- transition state of the gas-phase reaction RuCp2 + Si(OH)(NH2)3 → Ru(OSi(NH2)3)Cp + CpH, singlet path; second reactant: a molecular model of a silanol on nitride; surface modeled: silicon nitride: ωB97X-D3(BJ) (remark: another of the model's groups binds in the highest saddle, which may lie too low) length of the breaking Ru–C bond 2.39 Å, order of the breaking ruthenium-carbon bond from Mayer analysis 0.85, length of the breaking H–O bond 1.24 Å, order of the breaking hydrogen-oxygen bond from Mayer analysis 0.38, length of the forming Ru–O bond 2.18 Å, Mayer's bond order for the nascent ruthenium-oxygen bond 0.37
- the gas-phase reaction Ru(cyclo[CHCHCHCHN])(EtCp) + Si(OH)4 → Ru(cyclo[CHCHCHCHN])(OSi(OH)3) + EtCpH, second reactant: a molecular model of a silanol, in a model with no Si-H; surface modeled: silica; EtCpH: 1-ethylcyclopentadiene: ωB97X-D3(BJ) length of the reacting Ru–C bond in the first reactant 2.16 Å, Mayer bond index for the Ru-C bond that reacts in the first reactant 2.51, atomic charge of Ru in the first reactant from Hirshfeld population analysis 0.31 e, length of the reacting H–O bond in the second reactant 0.96 Å, MBO of the reacting H–O bond in reactant 2 0.94
- intermediate of the gas-phase ligand exchange Ru(dmpd)2 + AlH3 → RuH(dmpd) + AlH2(dmpd), singlet, with both the old and the new bonds; dmpd: 2,4-dimethylpentadienyl: ωB97X-D3(BJ) interatomic distance R(Ru-C) for the bond cleaved during the reaction 2.15 Å, MBO(Ru–C) for the bond broken during the reaction 2.05, interatomic distance R(Al-H) for the bond cleaved during the reaction 1.74 Å, MBO(Al–H) for the bond broken during the reaction 0.35, r_Ru–H (bond formed during the reaction) 1.63 Å, Mayer bond order for the ruthenium–hydrogen bond established in the course of the reaction 0.56
- gas-phase reaction Ru(C2H5)Cp(CO)2 + SiCl(OSiH3)3 → RuCpCl(CO)2 + Si(OSiH3)3(CH2CH3), second reactant: a molecular model of a chloride; surface modeled: silica: ωB97X-D3(BJ) length of the reacting Ru–C bond in the first reactant 2.13 Å, Mayer bond index for the Ru-C bond that reacts in the first reactant 0.91, atomic charge of Ru in the first reactant from Hirshfeld population analysis 0.33 e, length of the reacting Si–Cl bond in the second reactant 2.06 Å, MBO of the reacting Si–Cl bond in reactant 2 1.12, Hirshfeld partial charge on Si at the reaction site of the second reactant 0.57 e